free-standing (100) film of 4 cation layers cut from body-centred tetragonal (P42/mnm) AlN, indexed on a 5.3 × 5.3 × 3.1 Å cell, bare by r²SCAN+rVV10 (remark: not checked against measurements) → effective CN in cation plane 1, numbered from the surface inward and averaged over both faces 3.4, effective CN in cation plane 2, numbered from the surface inward and averaged over both faces 3.9
indium zinc oxide (amorphous, 1 In per 2 Zn), O atom (neighbours Zn at 1.97 Å (which has 4 O), Zn at 2.14 Å (4 O), In at 2.25 Å (6 O), In at 2.34 Å (5 O), In at 2.62 Å (6 O); 2.53 Å from the defect) at interstitial H (charge 0; as H on metal; nearest metals Zn at 1.8 Å, Zn at 2.0 Å, In at 2.2 Å, Zn at 3.1 Å and Zn at 3.1 Å) by HSE06 on r²SCAN geometries (remark: a learned potential made the glass; the structure isn't a minimum in HSE06; this form is never the stable one in HSE06) → isotropic ¹⁷O hyperfine constant a_iso -16.5 MHz, principal ¹⁷O HFCC (smallest in magnitude) -0.2 MHz, intermediate-magnitude principal value of the ¹⁷O hyperfine tensor 0.2 MHz, ¹⁷O hyperfine principal value (largest in magnitude) -49.5 MHz
bare platinum(111), reaction Hacac → C5H7O2* + H* (by C-H scission, with further changes of bonds; Hacac = acetylacetone (enol)), 1.07 nm² cell by optB88-vdW//r²SCAN+rVV10 (remark: not checked against measurements; its electronic state is in doubt; other bonds change too) → reaction energy from the separated reactants to the adsorbed products -1.31 eV
amorphous TiO2 with 4.1×10¹⁴ OH/cm², reaction aniline → aniline* (which only swaps a proton with the surface), 1.46 nm² cell, gas at 10 Pa by transition-state theory on r²SCAN+rVV10 (remark: this method missed its lab check on sticking probabilities; one patch of a glass that a learned potential made; other bonds change too; the product can fall back, so it assumes a further step that takes 1 s; the saddle may be that of another motion; the step only swaps a proton, and leaves the molecule whole; with estimated vibrations) → log10(r_net / s⁻¹) per site at 150 °C, competing reactions neglected -1.1, log10(r_net / s⁻¹) per site at 250 °C, competing reactions neglected -2.6, log10(r_net / s⁻¹) per site at 350 °C, competing reactions neglected -4.4, log10(r_net / s⁻¹) per site at 450 °C, competing reactions neglected -5.7
Ru(CO) on CO/Ru(0001) at a precoverage of 7.9 CO/nm², 1.02 nm² cell by RPBE//rev-vdW-DF2 (remark: the same calculation in rev-vdW-DF2 missed its lab check on clean surfaces; an adsorbed state may be short-lived) → ΔE_form (ref. Ru(s), CH4(g), H2O(g), H2(g)) 4.18 eV, shift in adsorption energy vs. the clean surface (positive if weaker) 1.66 eV
V_O defect in the interface region of a-ZrO2 on a-Al2O3, 0.1 Å into the amorphous Al2O3 from interface 1, total charge +1, reaction: H in the O vacancy → the vacancy + H on a nearby anion by HISS + transition-state theory with a kT/h prefactor (remark: one path at one site in one model; not checked against measurements) → lg(k_f/s⁻¹), ZPE-corrected, at 125 °C -15.6, lg(k_f/s⁻¹), ZPE-corrected, at 400 °C -3.7
β-Si3N4(0001) slab terminated by 6.0 NH2 and 6.0 NH per square nanometer of surface, surface N atom (bonded to 2 Si, and to Hf of the adsorbate; 1.5 Å below the adsorbate-free surface's top heavy atom) beside the adsorbed product of the step Hf-N-H* + TaCl5 → Hf-N-TaCl4* + HCl (earlier: HfCl4 binds at N-H and loses Cl as HCl, then NH3 replaces the grafted group's Cl with NH2, releasing HCl (three times)), coverage 0.67 per nm² by HSE06 ΔSCF on r²SCAN+rVV10 geometries (remark: its lab check passed, but had no case like this; the product may have lower forms) → N 1s XPS peak position on a binding-energy scale zeroed at the adsorbate-free surface's vacuum level and calibrated with one measured line 399.75 eV, XPS chemical shift of N 1s from the substrate component -0.69 eV
Cu_5 cluster supported on a WS2 monolayer, unreacted with the surface by rev-vdW-DF2 (remark: the same calculation in r2SCAN+rVV10 missed its lab check; the flat form isn't level) → energy of the heaped or upright form less the flat-lying form -0.06 eV